First-principles data

Task: estimate the r2SCAN result for Pt2Sn3 (P63/mmc, #194).
Answer: Pt-projected mean phonon frequency 96 cm-1 and Sn-projected mean phonon frequency 126 cm-1

Task: estimate the r2SCAN result for LaNbO4 (lanthanum niobate) (I41/a, #88).
Answer: La-projected mean phonon frequency 137 cm-1, Nb-projected mean phonon frequency 261 cm-1 and O-projected mean phonon frequency 408 cm-1

Q: What does r²SCAN+rVV10 give for C16H6O10Ti2 (I4122, #98)?
A: The Ti-projected mean phonon frequency is 323 cm-1, the H-projected mean phonon frequency is 1662 cm-1, the C-projected mean phonon frequency is 908 cm-1 and the O-projected mean phonon frequency is 502 cm-1.

Q: What does r²SCAN+rVV10 give for molybdenum trioxide-II (P21/m, #11)?
A: The Mo-projected mean phonon frequency is 279 cm-1 and the O-projected mean phonon frequency is 459 cm-1.